DFT results

Task: estimate the DFT (r2SCAN) result for Ti-site Zr in rutile titania [P4_2/mnm] (remark: this charge state isn't settled).
Answer: shortest Zr–O separation, defect charge +2 1.98 Å and displacement of Zr from the lattice site in charge state +2 0.11 Å

Task: estimate the DD-RSH-CAM result for Mg-site Zr in MgZnO2 [Pmc2_1] (an ordered alloy) (remark: this charge state isn't settled).
Answer: shortest Zr–O separation, defect charge +2 1.97 Å and displacement of Zr from the lattice site in charge state +2 0.08 Å